{"compound": "Sr3TaN3", "space_group": "Cmcm, no. 63", "method": "PBEsol", "bulk elastic modulus [GPa]": 74}
{"compound": "ZrTiVSi6", "space_group": "Cm, no. 8", "method": "N12", "ΔE_f [eV atom⁻¹]": -0.61}
{"compound": "CaMg2H6", "space_group": "P4/mmm, no. 123", "system": "+2.4% biaxial strain in the (110) plane", "method": "LDA", "static dielectric constant ε_0": 14.0}
{"compound": "BaAg2Br8", "space_group": "I422", "system": "+1% uniaxial strain along [110]", "method": "PBEsol", "remark": "without LO-TO splitting", "highest optical phonon frequency at Γ [1/cm]": 215}
{"compound": "Sr2HfO3F2", "space_group": "P4/nmm, no. 129", "method": "PBEsol", "ΔE_f [eV atom⁻¹]": -3.51}
{"compound": "zirconium dialuminide", "space_group": "P6/mmm, no. 191", "method": "r2SCAN", "lowest optical-branch frequency at the BZ center (negative for an imaginary mode) [1/cm]": 153.7}
{"compound": "LaTaN2Se", "space_group": "P4mm, no. 99", "method": "r2SCAN", "theoretical E_g^dir [eV]": 0.958}
{"compound": "Fr2Rb4I5Br", "space_group": "C2/m, no. 12", "method": "PBEsol", "average electronic part of the relative permittivity": 2.886, "orientationally averaged refractive index in the long-wavelength limit": 1.699}
{"compound": "BaSr3Co2Pd2N2", "space_group": "Fmmm, no. 69", "method": "PBEsol", "remark": "doubtful: the cell and its end members may not have kept one structure", "ΔH_mix relative to Sr2CoPdN (P4/mmm) and Ba2CoPdN (P4/mmm) [meV atom⁻¹]": 8.707}
{"compound": "TiSn2Se6", "space_group": "P-31m, no. 162", "system": "on the lattice of TiSn2S6", "method": "MS2", "theoretical E_gap [eV]": 0.00}
{"compound": "Ca3CdRu2Zn6", "space_group": "R3m, no. 160", "method": "PET-OMAD-S (machine-learned potential)", "modulus of rigidity (Hill average) [GPa]": 34.64, "VRH Young's modulus [GPa]": 91.35, "highest phonon frequency at q = 0 for the cell used in the calculation [1/cm]": 248.4, "ΔH_mix relative to Ca2RuZn3 (R-3m) and Cd2RuZn3 (R-3m) [meV atom⁻¹]": -35.92, "Poisson's ratio ν_H in the Hill approximation": 0.319, "polycrystalline longitudinal sound velocity [km s⁻¹]": 4.448}
{"compound": "SrZnTeO5", "space_group": "C2/c", "method": "HSE06", "mean Sr–neighbor distance (7 nearest neighbors) [angstrom]": 2.576}
{"compound": "CdSiF6", "space_group": "R-3, no. 148", "method": "SG4", "θ_D from elastic constants [K]": 314.1}
{"compound": "LaIrAl", "space_group": "P-62m, no. 189", "method": "SevenNet-0 (machine-learned potential)", "lowest optical-branch frequency at the BZ center (negative for an imaginary mode) [1/cm]": 64.64}
{"compound": "Ga3Al2AsSb4", "space_group": "Imm2, no. 44", "method": "r²SCAN+D4", "theoretical E_gap [eV]": 0.65}
{"compound": "Hf2SnSb3", "space_group": "P-4m2, no. 115", "system": "+1.5% biaxial strain in the (100) plane", "method": "PET-OMAD-S (machine-learned potential)", "elastic strain energy [meV atom⁻¹]": 4.496, "average in-plane stress (tensile positive) [GPa]": 2.020}